Calculated properties

Formula & Space group & Method & Remark & Electron effective mass [m_e] \\
\hline
K2SBr6 & Fm-3m & WC & - & 0.29 \\
Al2SSe2 & Cc & LDA & - & 0.23 \\
HfZnAg2Te4 & I-4 & N12 & - & 0.47 \\
Sn3As2S6 & P-3 & r2SCAN & doubtful & 0.40 \\
TaAlPb2O6 & Pmm2 & TASK & doubtful & 0.47 \\
Cd3HgMg2S3Te3 & P31m & rMGGAC & - & 0.21 \\
ordered AlP0.4Sb0.6 & I-4m2 & PBEsol & - & 0.19 \\
Ga5P2As2Sb & I-4m2 & SOGGA & - & 0.06 \\